Task: estimate the r2SCAN with spin-orbit coupling result for TlBr2F in C2/m.
Answer: CBM spin splitting (r2SCAN) 0.000 meV, spin splitting at the top of the valence band with the r2SCAN meta-GGA 0.000 meV, r2SCAN Rashba coefficient α_R at the CBM 0.00 eV Å, r2SCAN-calculated Rashba SOC parameter α of the VB edge 0.00 eV Å and valence-band-edge valley splitting calculated with r²SCAN 0.000 meV

Q: What does r2SCAN with spin-orbit coupling give for AuSiAs in Cc, No. 9?
A: The CBM spin splitting (r2SCAN) is 71 meV, the single-axis spin fraction at the valence band edge in r²SCAN is 63 %, the spin splitting at the top of the valence band with the r2SCAN meta-GGA is 40 meV, the r2SCAN-calculated Rashba SOC parameter α of the VB edge is 0.90 eV Å and the valence-band-edge valley splitting calculated with r²SCAN is 0.000 meV.

Q: What does r2SCAN with spin-orbit coupling give for Li3SbS3 (lithium thioantimonite) in R3m, No. 160?
A: The CBM spin splitting (r2SCAN) is 156 meV, the spin splitting at the top of the valence band with the r2SCAN meta-GGA is 24 meV and the valence-band-edge valley splitting calculated with r²SCAN is 24 meV.

Q: What does r2SCAN with spin-orbit coupling give for NaSn2SbS4 in Cm, No. 8?
A: The CBM spin splitting (r2SCAN) is 116 meV, the single-axis spin fraction at the valence band edge in r²SCAN is 93 %, the spin splitting at the top of the valence band with the r2SCAN meta-GGA is 13 meV, the r2SCAN-calculated Rashba SOC parameter α of the VB edge is 0.52 eV Å and the valence-band-edge valley splitting calculated with r²SCAN is 0.000 meV.

Q: What does r2SCAN with spin-orbit coupling give for K4PdH4Te in P4/mmm, No. 123?
A: The CBM spin splitting (r2SCAN) is 0.000 meV, the spin splitting at the top of the valence band with the r2SCAN meta-GGA is 0.000 meV, the coefficient of the k-linear term in the conduction-band-edge spin splitting calculated with r2SCAN is 0.00 eV Å, the VBM k-linear spin-splitting strength (r2SCAN+SOC) is 0.00 eV Å and the valence-band-edge valley splitting calculated with r²SCAN is 0.000 meV.

Q: What does r2SCAN with spin-orbit coupling give for antifluorite K2PtCl6 in Fm-3m?
A: The CBM spin splitting (r2SCAN) is 0.000 meV, the spin splitting at the top of the valence band with the r2SCAN meta-GGA is 0.000 meV, the coefficient of the k-linear term in the conduction-band-edge spin splitting calculated with r2SCAN is 0.00 eV Å, the VBM k-linear spin-splitting strength (r2SCAN+SOC) is 0.00 eV Å and the valence-band-edge valley splitting calculated with r²SCAN is 0.000 meV.

Q: What does r2SCAN with spin-orbit coupling give for PbSnO3 (lead metastannate) in R3c, No. 161?
A: The CBM spin splitting (r2SCAN) is 0.000 meV, the spin splitting at the top of the valence band with the r2SCAN meta-GGA is 7 meV, the r2SCAN Rashba coefficient α_R at the CBM is 0.01 eV Å and the valence-band-edge valley splitting calculated with r²SCAN is 7 meV.